Simulation summary

At the r2SCAN+rVV10 level, BiSn₃Se₄Br (Cm, monoclinic) shows a net magnetic moment of 0.00 μB/atom.
According to HSE06, Sr2ScTaO6 (I4/m) has a computed band gap of 5.05 eV.
According to r2SCAN+U, Li7Mn2O6F3 (P-31m) has a density of 3.53 g/cm³ and an energy above competing phases of 1 meV/atom.
At the r2SCAN+rVV10 with independent particles and G0W0's gap, at long wavelengths level, GeTe (Pnma, orthorhombic) shows a long-wave birefringence by independent particles of 0.708 and a long-wave refractive index by independent particles of 4.08. Experiment gives GeTe (R3m) a refractive index of 6.
According to r2SCAN+rVV10 with independent particles and HSE06's gap, where absorption reaches 1 per μm, Cs₃H(SH)₂ (C2/m, monoclinic) (gap: HSE06, wavelength: 589, thickness: 500) (remark: by direct transitions alone, 0.19 eV above the indirect gap) has a photon energy at which absorption reaches 1 per μm of 4.19 eV.
According to r2SCAN+rVV10, Ti₃C₂Cl₂ (P3̄m1, trigonal) has a density of 3.96 g/cm³, an energy above competing phases of 1 meV/atom, a cohesive energy of 6.16 eV/atom and a states at Fermi level of 0.29 per eV per atom.
According to r2SCAN, for the best-conducting or the mean polarisation, Mg₂AuAl₃ (P6₃/mmc, hexagonal) has an energy of the lowest plasmon for the best-conducting or the mean polarisation of 13.88 eV.
According to r2SCAN+rVV10, Ca₂Yb₂Sb₂Te (P2₁2₁2₁, orthorhombic) (temperature: 300) has a lattice thermal conductivity along c at 300 K by the Boltzmann equation in r2SCAN of 1.30 W/(m K).